- baddeleyite-type HfO$_{2}$, As atom occupying an O lattice site, on the O site with 3 Hf neighbours at a mean 2.08 Å, net spin 0 μB at charge +3 and 1 μB at charge +2, in a metastable form at charge +3: HSE (remark: it has rearranged away from the named sites; one charge is never the lowest (negative U); the host also self-traps holes; such barriers missed their lab check, and real ones can be far lower) classical thermal barrier for hole capture from the 1D configuration-coordinate model, starting charge state +2 0.84 eV, activation barrier for capture of a hole at charge +2, Marcus model 0.16 eV